| Formula | System | Method | Remark | ETS − EIS, with the reactants adsorbed separately as the initial state [eV] |
|---|---|---|---|---|
| reaction NiCl2* + SiH3* → NiCl* + SiH3Cl* on Ni/Si-terminated NiSi(010) (axes b < a < c) | - | r²SCAN+rVV10//rev-vdW-DF2 | the same calculation in rev-vdW-DF2 missed its lab check; a pose with a barely broken bond is lower | 0.34 |
| reaction Rh(cod)(Cp)* + O* → Rh(Cp)* + cyclo[CH(O)CH2CH2CHCHCH2CH2CH]* on Rh(111) precovered with 5.1 O per nm² | 1.57 nm² cell, cod: 1,5-cyclooctadiene | optB88-vdW//rev-vdW-DF2 | the same calculation in rev-vdW-DF2 missed its lab check on clean surfaces' barriers; the barrier may be too high, as the path starts above the reactants' lowest state; only an estimate, as no saddle converged | 2.88 |